We ran ωB97X-D3(BJ) on the protonolysis reaction Al(CH₃)₂Cl(g) + PH₃(g) → Al(CH₃)(PH₂)Cl(g) + CH₄(g) and found that its entropy change of the reaction at 298 K and 1 bar is -5.5 J/(mol K) and its vibrational zero-point term in ΔrH is 7.2 kJ/mol.
When Bi_Y in YAG (YAG) (each chemical potential set to the energy per atom of the pure element) is calculated with r²SCAN with HSE06 band edges (remark: not checked against measurements), the defect formation energy with EF halfway between the VBM and CBM is 7.15 eV and the ground-state defect charge for EF − EV = Eg/2 is 0.00 e.
When the band of the Mo-S stretch of S bonded to Mo and Zn (one mode per cell) at the reacting site after the step S-H* + MoO2Cl2 → S-MoO2Cl* + HCl on zinc-blende ZnS(110), with one H2S for each top Zn, a third of them split into SH and H (1.2 nm² cell) is calculated with DFT (PBEsol) (remark: not checked against measurements; the product may have lower forms), the IR band intensity per simulation cell (electric field along the surface normal) is 30 km/mol.
When Ru_Zr in zircon-type ZrSiO₄ is calculated with DD-RSH-CAM (remark: less sure for a partly filled d or f shell; a charge may not be stable; the carriers may be the host's own), the ε(-2/-4) − Ev is 7.70 eV and the Ec − ε(-2/-4) is 0.29 eV.